First-principles data

- tetragonal Ca4PdAg intermetallic (P4/mcc, #124), (101) surface plane, film 9.5 angstroms in thickness: mBEEF density of electronic states g(E) within roughly 0.2 eV on either side of the Fermi level 0.667 states/eV per atom